Simulation summary

## Co$_2$FeCu$_7$ (space group Pm)
GGA-PBEsol results
total magnetic moment per atom: 0.55 μB per atom

## CoNi$_3$ (space group C2/m)
GGA-PBEsol results
total magnetic moment per atom: 0.88 μB per atom
experiment: Co0.25Ni0.75 (alloy, Fm-3m): saturation moment per atom 0.89 μB

## MnPbO$_3$ (space group R$\bar{3}$)
GGA-PBEsol results
total magnetic moment per atom: 0.00 μB per atom

## MgNiSb (space group F-43m), on the lattice of InNiSb
WC results
total magnetic moment per atom: 0.00 μB per atom

## CmCo$_2$ (space group Fd$\bar{3}$m), CmPt2 parent lattice
GGA-PBEsol results
total magnetic moment per atom: 3.03 μB per atom

## YCrF$_6$ (space group Fm$\bar{3}$m), using the YTiF$_6$ cell parameters
r²SCAN+rVV10 results
total magnetic moment per atom: 0.38 μB per atom

## Ba$_{10}$LaEu (space group I4/mmm)
r²SCAN results
total magnetic moment per atom: 0.67 μB per atom

## Ni3Ag (space group C2/m)
GGA-PBEsol results
remark: doubtful: it relaxed to a cell whose proportions differ from the given one's by over 8%
total magnetic moment per atom: 0.43 μB per atom

## Sr$_4$MnPdO$_6$ (space group C2/m)
HSE results
total magnetic moment per atom: 0.42 μB per atom

## GdAgGa$_2$Al (space group I$\bar{4}$m2)
HSE results
total magnetic moment per atom: 1.43 μB per atom

## Co2ZnPb (space group Immm)
GGA-PBEsol results
total magnetic moment per atom: 0.16 μB per atom

## PtCo$_2$Pd (space group P4mm)
vdW-DF-cx results
total magnetic moment per atom: 1.01 μB per atom

## RuCoAl (space group Cmcm), biaxial ε$_∥$ = +1.6%, (001) plane
r²SCAN+rVV10 results
total magnetic moment per atom: 0.92 μB per atom

## Mn$_2$CuSi (space group P4/mmm)
optB86b-vdW results
total magnetic moment per atom: 1.19 μB per atom

## LaOsH$_6$ (space group R$\bar{3}$m), using the ThOsH$_6$ cell parameters
HISS results
total magnetic moment per atom: 0.12 μB per atom

## TbCo₂B₂ (space group I4/mmm, no. 139)
r²SCAN results
remark: not the ground state
total magnetic moment per atom: 1.23 μB per atom

## Ni5Cu (space group P4/mmm)
r²SCAN results
total magnetic moment per atom: 0.57 μB per atom

## CaMn$_2$P$_2$ (space group P$\bar{3}$m1), +0.75% axial strain in the [0001] direction
TPSS results
total magnetic moment per atom: 0.84 μB per atom

## MnSnF$_6$ (space group Fm$\bar{3}$m)
DD-r²SCANH results
remark: not the ground state
total magnetic moment per atom: 0.62 μB per atom

## YCoC (space group P42/mmc)
rev-vdW-DF2 results
total magnetic moment per atom: 0.10 μB per atom

## Ti4MoCu3 (space group P4/mmm)
PBEsol+SOC results
total magnetic moment per atom: 0.23 μB per atom

## Fr$_2$MoCuI$_6$ (space group Fm$\bar{3}$m), under 0.5 GPa
WC results
remark: not the ground state
total magnetic moment per atom: 0.30 μB per atom

## Mo$_3$TeS$_8$ (space group R$\bar{3}$m)
rev-vdW-DF2 results
total magnetic moment per atom: 0.15 μB per atom

## Rb$_2$V$_2$Br$_5$Cl (space group Amm2)
WC results
remark: not the ground state
total magnetic moment per atom: 0.60 μB per atom

## TiFeB$_2$ (space group Amm2)
r²SCAN results
total magnetic moment per atom: 0.50 μB per atom

## CsKMnF2Cl4 (space group I-4m2)
r²SCAN results
total magnetic moment per atom: 0.33 μB per atom

## L12 MnPt3 (space group Pm-3m), -0.8% biaxial strain in the (110) plane
r²SCAN+rVV10 results
total magnetic moment per atom: 1.15 μB per atom
experiment: unstrained MnPt3 (Cu3Au type, Pm-3m): saturation moment per atom 1.03 μB (77 K)

## AgNi2AlO4 (space group I-42m), +2.4% biaxial strain in the (110) plane
r²SCAN results
total magnetic moment per atom: 0.50 μB per atom

## BeMn$_3$Te$_4$ (space group Cm)
HSE results
total magnetic moment per atom: 0.00 μB per atom

## Co$_3$Ir (space group P$\bar{6}$m2)
r²SCAN results
remark: doubtful: two programs disagree under PBEsol
total magnetic moment per atom: 1.52 μB per atom

## AgMnInSe₃ (space group P1, no. 1)
LDA results
total magnetic moment per atom: 0.00 μB per atom

## MgMoF$_6$ (space group R$\bar{3}$)
r²SCAN results
remark: doubtful: it relaxed to a cell whose proportions differ from the given one's by over 8%
total magnetic moment per atom: 0.25 μB per atom